According to PET-MAD-S 1.6 (machine-learned potential), the (001) MoHfSi surface [Pnma] (12.2 Å film) has a surface energy per unit area of 2.70 J m⁻². At the HSE06+D3(BJ) level, the (010) LiAsSe2 surface [Cc] (5.4 Å film) shows an ionisation energy of 5.81 eV.